## scheelite lutetium orthoniobate (I4_1/a)
r2SCAN meta-GGA results
reciprocal of the direction-averaged inverse hole effective mass: 2.052 mₑ

## C5H10N2Te2 (C2/c), at 6 GPa
rVV10 results
reciprocal of the direction-averaged inverse hole effective mass: 0.761 mₑ

## ordered In0.4Al0.6As0.8Sb0.2 (Imm2)
TASK results
remark: doubtful
reciprocal of the direction-averaged inverse hole effective mass: 0.393 mₑ

## C18H10Cl2O2Se2 (P-1)
HSE06+D3(BJ) results
remark: doubtful
reciprocal of the direction-averaged inverse hole effective mass: 5.471 mₑ

## C18H16N4O2 (P-1), at 6 GPa
rVV10 results
remark: doubtful
reciprocal of the direction-averaged inverse hole effective mass: 4.739 mₑ

## Al3 N2 P1 (Cmc2_1)
HSE06 hybrid DFT results
remark: doubtful
reciprocal of the direction-averaged inverse hole effective mass: 0.949 mₑ

## ordered LiIn0.5Ga0.5S2 (I-42m)
SCAN results
remark: doubtful
reciprocal of the direction-averaged inverse hole effective mass: 0.670 mₑ

## Sc2 Se2 Te1 (R3m)
r2SCAN meta-GGA results
reciprocal of the direction-averaged inverse hole effective mass: 0.486 mₑ

## perovskite YGaO3 (Pnma)
r2SCAN meta-GGA results
reciprocal of the direction-averaged inverse hole effective mass: 1.214 mₑ

## Ca1 Ga4 O7 (C2/c), +1% uniaxial strain along [010]
GLLB-SC results
remark: doubtful
reciprocal of the direction-averaged inverse hole effective mass: 2.115 mₑ

## Al4 Ga2 P3 Sb3 (P-4m2), -3.6% biaxial strain in the (001) plane, other dimensions held
PBEsol+D3 results
remark: doubtful: the gap is so narrow that the bands may be inverted
reciprocal of the direction-averaged inverse hole effective mass: 0.209 mₑ

## C4Br4S3 (P-1)
HISS+SOC results
remark: doubtful
reciprocal of the direction-averaged inverse hole effective mass: 1.960 mₑ

## B1 O2 Se1 Y1 (Cmc2_1)
r2SCAN meta-GGA results
remark: doubtful
reciprocal of the direction-averaged inverse hole effective mass: 0.738 mₑ

## Ag1 Au1 La2 O4 (P-1), +2% uniaxial strain along [010], other dimensions held
SCAN results
reciprocal of the direction-averaged inverse hole effective mass: 0.864 mₑ

## B1 C5 Cl2 Mn1 O5 (Fdd2), at 1 GPa
r2SCAN+D3(BJ) results
remark: doubtful
reciprocal of the direction-averaged inverse hole effective mass: 8.150 mₑ

## Au2 Cs2 Hf1 Se4 (C222), on the lattice of Cs2Ag2HfSe4
SCAN results
reciprocal of the direction-averaged inverse hole effective mass: 0.585 mₑ